Calculated properties

At the LAK on r2SCAN geometries level, an O atom (bonded to 2 Ga and 1 Zn; 3.25 Å from the defect) at an O vacancy (charge 0; the missing O was bonded to 1 Ga and 3 Zn; nearest metals Ga at 1.6 Å, Zn at 1.8 Å, Zn at 2.5 Å, Zn at 2.7 Å and Ga at 3.6 Å) in gallium zinc oxide (amorphous, 1 Ga per 1 Zn) (remark: such values missed their lab check; a learned potential made the glass; the sign means little, as η is near 1) shows a quadrupole coupling C_Q of ¹⁷O of -4.31 MHz.
At the DFT (PBEsol) level, randomly placed interstitial H atoms in Cu in Fm-3m (2.9 per 100 lattice sites) shows a density of states at the Fermi level of 0.29 states/(eV atom).
According to r2SCAN meta-GGA, the fcc Rh(111) / 3.6 B atoms per nm² / fcc Rh(111) junction (listed from the bottom up, close-packed rows parallel, the two leads aligned) (remark: an idealized interface) has a mean Bader charge of the interlayer's B atoms of 0.30 e and a shortest B-Rh distance of 2.04 Å.
According to r2SCAN ΔSCF on HSE06 geometries, an O atom (bonded to 2 Hf at 2.01 to 2.11 Å and 1 Ga at 2.09 Å; 0.4 Å into the amorphous InGaZnO4 from the interface) in a stack of a-HfO₂ on a-InGaZnO₄ (remark: atoms' shifts narrowly missed their lab check; one small model of the interface) has a core-level O 1s binding-energy shift (relative to the mean line inside the amorphous InGaZnO4) of -0.62 eV.
According to DD-r2SCAN + one-dimensional multiphonon theory with HSE06 coupling, a vacancy of In in bixbyite In2O3 in Ia-3 (on the In site with 6 O neighbours at a mean 2.19 Å, net spin 1 μB at charge 0 and 0 μB at charge -1) (remark: one charge is never the lowest (negative U); the host also self-traps holes; from an extrapolated curve; other routes probably dominate; such values missed their lab check badly, and real capture can be far faster) has a direct multiphonon capture cross-section at 300 K (hole capture at charge -1) of 6.9e-17 cm².
According to LAK on r2SCAN geometries, an O atom (bonded to 3 In and 1 Ga; 2.95 Å from the defect) at interstitial H (charge -1; as a hydroxyl; nearest metals In at 2.6 Å, Ga at 2.6 Å, In at 2.8 Å, In at 2.8 Å and In at 3.1 Å) in indium gallium oxide (amorphous, 3 In per 1 Ga) (remark: such values missed their lab check; a learned potential made the glass; it may ionize in a larger cell; metals trap two of the electrons, and in HSE06 such forms are almost never as stable as charge +1; includes a lasting rearrangement of the glass) has a quadrupole coupling C_Q of ¹⁷O of 1.10 MHz.
At the HSE06 on r2SCAN geometries level, an O atom (bonded to 2 In, 1 Ga and 1 Zn; 2.97 Å from the defect) at an O vacancy holding one H (charge -1; as H on metal; the missing O was bonded to 3 In; nearest metals In at 1.9 Å, In at 2.0 Å, In at 2.2 Å, Zn at 3.0 Å and In at 3.1 Å) in amorphous InGaZnO4 (remark: such values missed their lab check; a learned potential made the glass; it may ionize in a larger cell; metals trap two of the electrons, and in HSE06 such forms are almost never as stable as charge +1) shows a quadrupole coupling C_Q of ¹⁷O of 2.95 MHz.
According to CCSD(T)//PBE0-D3(BJ), the gas-phase reaction Ta(SiMe3)F4 → TaF4 + SiMe3 (remark: not checked against measurements) has a bond dissociation enthalpy at 298 K of 245.8 kJ/mol.
At the BEEF-vdW on rescaled rev-vdW-DF2 geometries level, the C_Ni defect 0.5 Å beneath the Ni/Si-terminated (111) surface of NiSi (lattice parameters b < a < c, C moves off the lattice site on relaxation) (remark: the same calculation in rev-vdW-DF2 missed its lab check on pure metals) shows a substitution energy (C taken from gaseous CH4 minus 2 H2, Ni returned to ferromagnetic solid Ni) of 3.18 eV and a segregation energy (from the like site 4.0 Å deep, negative if this site is favored) of -0.97 eV.
At the ωB97M-V//ωB97X-D3(BJ) level, gaseous SrI (name: strontium monoiodide) (remark: not checked against measurements; the neutral has a lower form; probably a little low, as the bonds to iodine come out too short) shows a vertical electron affinity of 1.19 eV.
At the r2SCAN meta-GGA level, a freestanding nanowire (growth direction [100], diameter 1.85 nm) of Al1 Ir1 in Pm3̄m, cubic (wire stoichiometry Al₃₀Ir₃₀, 60 atoms in the 1D unit cell, temperature 300 K, axial current flow) (remark: not checked against measurements; the k-mesh may miscount a channel) shows a ballistic conductance (Fermi level shifted by -0.2 eV) of 23.0 G₀, a ballistic conductance (Fermi level shifted by -0.1 eV) of 21.3 G₀, a ballistic conductance (Fermi level shifted by +0.1 eV) of 21.6 G₀ and a ballistic conductance (Fermi level shifted by +0.2 eV) of 20.3 G₀.
According to r2SCAN meta-GGA, the La(Hf)–v(O) pair in monoclinic hafnia in P2₁/c, monoclinic (3-coordinate O site, mean O–Hf bond length 2.08 Å, spin-only moments 0 μB (charge -1) and 1 μB (charge -2)) (remark: one charge would lose its carrier to a band; the host also self-traps holes; such values missed their lab check) has an emission width at 0 K (hole capture at charge -2) of 0.47 eV.
At the RPBE + transition-state theory with r2SCAN vibrations level, tantalum disilicide in P6₂22, hexagonal (at stoichiometry) (remark: the same calculation in r2SCAN missed its lab check on diffusion in compounds; a lower path may exist) shows a Arrhenius activation energy at 300 °C of the net-transport (not tracer) diffusivity of Si (along c) of 2.58 eV, a log10 of the net-transport (not tracer) diffusivity of Si in cm²/s at 100 °C (along c) of -36.3, a log10 of the net-transport (not tracer) diffusivity of Si in cm²/s at 300 °C (along c) of -24.2 and a log10 of the net-transport (not tracer) diffusivity of Si in cm²/s at 400 °C (along c) of -20.8.
At the transition-state theory on CCSD(T)//PBE0-D3(BJ) level, the gas-phase reaction SiF4 + NH3 → SiF3(NH2) + HF (remark: not checked against measurements; the barrier from the reactants' complex may be much higher) shows a log10 of the rate per molecule in s⁻¹ under 100 Pa of the co-reactant (200 °C) of -10.1, a log10 of the rate per molecule in s⁻¹ under 100 Pa of the co-reactant (300 °C) of -7.8 and a log10 of the rate per molecule in s⁻¹ under 100 Pa of the co-reactant (400 °C) of -6.1.
At the r2SCAN meta-GGA level, mode I cleavage on (110) in lead(II) sulfide in Fm3̄m, cubic (cleaved between atomic layers 2.11 Å apart, each surface terminated by both Pb and S) shows a density of broken bonds of 15.8 per nm² and a longitudinal elastic stiffness along the plane's normal of 98 GPa.
At the a collision-limit estimate on ωB97M-V//PBE0-D3(BJ) level, the gas-phase reaction B(CH2SiMe3)Cl2 → BCl2 + CH2SiMe3 (remark: not checked against measurements) shows a log10 of an upper bound on the high-pressure rate constant in s⁻¹ (200 °C) of -30.7, a log10 of an upper bound on the high-pressure rate constant in s⁻¹ (300 °C) of -21.7 and a log10 of an upper bound on the high-pressure rate constant in s⁻¹ (400 °C) of -15.5.